Calculated properties

A 2D sheet of Hf1 Se1 Te1 (ε_biax = +1.2% in plane) was studied in PET-OMat-S (machine-learned potential) (remark: without LO-TO splitting), where its highest Γ-point phonon frequency equals 194 cm^-1.

Si5Ge3 (P-43m) (at 2 GPa) was studied in PBE+D2 (remark: without LO-TO splitting), where its highest Γ-point phonon frequency equals 491 cm^-1.

Within DFT-PBEsol, Br1 Ca1 Cs1 I2 (No. 47) (remark: without LO-TO splitting) is found to have a highest Γ-point phonon frequency of 227 cm^-1.

Within PBE+D3(BJ), Cd4 S3 Se1 (No. 156) (remark: without LO-TO splitting) is found to have a highest Γ-point phonon frequency of 306 cm^-1.

Within PBE+D3(BJ), Mo1 O4 W1 (No. 8) (at p = 3 GPa) (remark: without LO-TO splitting) is found to have a highest Γ-point phonon frequency of 721 cm^-1.

Within DFT-PBE, CaAu2In (Fm-3m) (remark: without LO-TO splitting) is found to have a highest Γ-point phonon frequency of 184 cm^-1.

TaNbCN (P4/mmm) was studied in DFT-PBE (remark: without LO-TO splitting), where its highest Γ-point phonon frequency equals 544 cm^-1.

Within SevenNet-0 (machine-learned potential), Co2OSeI2 (P4mm) (remark: without LO-TO splitting) is found to have a highest Γ-point phonon frequency of 643 cm^-1.